the reaction HCOOH* → COOH* + H* on Rh(211) precovered with 1.7 hfac per nm² (1.78 nm² cell, hfac: hexafluoroacetylacetonate) was studied in harmonic transition-state theory on optB88-vdW//rev-vdW-DF2 (remark: the same calculation in rev-vdW-DF2 missed its lab check on clean surfaces' barriers; the layer has a lower arrangement that the search missed; the search may have missed a lower arrangement of the layer; the saddle is mainly another motion than the bond's breaking), where its log10 of the forward rate constant in s⁻¹ (200 °C) equals 7.7, its log10 of the forward rate constant in s⁻¹ (300 °C) equals 8.6, its log10 of the forward rate constant in s⁻¹ (400 °C) equals 9.2 and its log10 of the backward rate constant in s⁻¹ (300 °C, per site at unit coverages) equals 3.0.